First-principles data

| compound | symmetry | case | theory | remark | E_f [eV] |
|---|---|---|---|---|---|
| MgAg5Zn2 | I4/mcm, #140 | neutral Zn_{Mg} center, pure-element reservoirs, 32-atom supercell | r²SCAN | - | 0.28 |
| CaCoC2O6 | R-3 | neutral C vacancy, 40-atom cell, from the pure elements | HSE06 | doubtful: it includes the strain energy of another functional's geometry | 9.02 |
| Ga5Al3N4P4 | Pm, #6 | neutral Va_{N} center (site 2 of 4), pure-element reservoirs, 32-atom supercell | HSE06 | doubtful: it includes the strain energy of another functional's geometry | 2.69 |
| W2Mo2STe7 | P3m1 | neutral Te vacancy (site 6 of 7), 36-atom cell, from the pure elements | HSE06 | doubtful: it includes the strain energy of another functional's geometry | 1.76 |
| Ga8Te3Se3S2 | Cm, #8 | neutral Va_{Ga} center (site 5 of 8), pure-element reservoirs, 32-atom supercell | rVV10 | - | 1.79 |
| Sn5Ge4Si3 | Pm, #6 | neutral Va_{Ge} center (next to 2 Si and 2 Sn), pure-element reservoirs, 24-atom supercell | MS-B86bl | doubtful: it includes the strain energy of another functional's geometry | 1.26 |
| Pb4SSe3 | Pmm2, #25 | neutral S_{i} center, pure-element reservoirs, 32-atom supercell | HSE06 | doubtful: it includes the strain energy of another functional's geometry | 1.47 |
| Sr2LaSbO6 | P21/c, #14 | neutral La_{Sr} center, pure-element reservoirs, 40-atom supercell | optB88-vdW | doubtful: it includes the strain energy of another functional's geometry | 0.00 |
| Hf3TaSe8 | P-3m1, #164 | neutral Va_{Hf} center (site 2 of 2), pure-element reservoirs, 36-atom supercell | optB88-vdW | doubtful: it includes the strain energy of another functional's geometry | 7.26 |
| PdAgO2 | C2/m, #12 | neutral Ag_{Pd} center (6-fold site), pure-element reservoirs, 24-atom supercell | PBEsol | - | 2.06 |
| Ta3Nb5 | P4/mmm, #123 | neutral Va_{Ta} center (site 2 of 2), 32-site supercell, μ_Nb at the Nb-rich limit | HSE06 | doubtful: it includes the strain energy of another functional's geometry | 3.23 |
| Al2PAs | R3m | neutral As-on-P antisite (site 3 of 4), 48-atom cell, from the pure elements | SevenNet-0 (machine-learned potential) | - | 0.29 |
| ScBiRu2O6 | R3, #146 | neutral Va_{O} center (3-fold site), pure-element reservoirs, 30-atom supercell | BEEF-vdW | doubtful: it includes the strain energy of another functional's geometry | 3.16 |
| Hf8CN5 | Cm, #8 | neutral Va_{Hf} center (site 6 of 8), pure-element reservoirs, 28-atom supercell | HSE06 | doubtful: it includes the strain energy of another functional's geometry | 2.12 |
| B3N2P | C222, #21 | neutral Va_{N} center (site 3 of 3), pure-element reservoirs, 24-atom supercell | r²SCAN | - | 4.45 |
| Rb2KPdF6 | I4/m, #87 | neutral Va_{Rb} center, pure-element reservoirs, 30-atom supercell | r²SCAN | - | 3.85 |
| SnGe10Si | P3m1, #156 | neutral Ge_{Sn} center, pure-element reservoirs, 48-atom supercell | HSE06 | doubtful: it includes the strain energy of another functional's geometry | -0.40 |
| Rb2Mn3S4 | C2/m, #12 | neutral Mn_{i} center, pure-element reservoirs, 36-atom supercell | r²SCAN | not the ground state; doubtful: it includes the strain energy of another functional's geometry | 1.39 |
| GaGe2Sb | I-42d, #122 | neutral Va_{Sb} center, pure-element reservoirs, 32-atom supercell | r²SCAN | - | 3.12 |
| K3AuSe2 | R-3c, #167 | neutral Se_{i} center, pure-element reservoirs, 24-atom supercell | HSE06 | - | 0.46 |
| MgZrNb2O8 | C2 | neutral Mg-on-Nb antisite (site 1 of 2), 24-atom cell, from the pure elements | SevenNet-0 (machine-learned potential) | - | 6.90 |
| alpha-NbO2 | I41/a, #88 | neutral Va_{Nb} center (site 2 of 2), 48-site supercell, μ_O at the O-rich limit | LDA | doubtful: it includes the strain energy of another functional's geometry | -4.84 |
| Mg3Pb4Se7 | C2/m, #12 | neutral H_{i} center, pure-element reservoirs, 42-atom supercell | PBEsol | - | 1.54 |
| Fe3Co4Ga | P4/mmm, #123 | neutral Va_{Fe} center (site 3 of 3), pure-element reservoirs, 32-atom supercell | r²SCAN | - | 3.54 |
| CsNa2Bi | R-3m, #166 | neutral Va_{Bi} center, pure-element reservoirs, 32-atom supercell | PBEsol | - | 2.45 |
| Pt4Pd3Al | I4/mmm, #139 | neutral Al_{Pd} center (next to 4 Pd and 8 Pt), pure-element reservoirs, 32-atom supercell | PET-OMat-S (machine-learned potential) | - | -2.27 |
| MgScAlO4 | Imma, #74 | neutral F_{i} center, pure-element reservoirs, 28-atom supercell | PBEsol | - | 0.93 |
| CaPd6In6 | C2/m | neutral Ca-on-In antisite (6-fold site), 26-atom cell, from the pure elements | PET-OMat-S (machine-learned potential) | - | 0.01 |
| Cd2Hg3S3Se2 | Imm2, #44 | neutral Li_{i} center, pure-element reservoirs, 30-atom supercell | r²SCAN | - | -0.81 |
| Ba3Nb2S7 | I4/mmm, #139 | neutral Va_{Ba} center (12-fold site), pure-element reservoirs, 24-atom supercell | r²SCAN+SOC | doubtful: it includes the strain energy of another functional's geometry | 5.59 |
| As8Te3 | C2/m, #12 | neutral Va_{As} center (site 4 of 4), 33-site supercell, μ_Te at the Te-rich limit | HSE06+D3(BJ) | doubtful: it includes the strain energy of another functional's geometry | 2.24 |
| PtCu | I41/amd, #141 | neutral Va_{Cu} center, 32-site supercell, μ_Pt at the Pt-rich limit | HSE06 | doubtful: it includes the strain energy of another functional's geometry | 1.21 |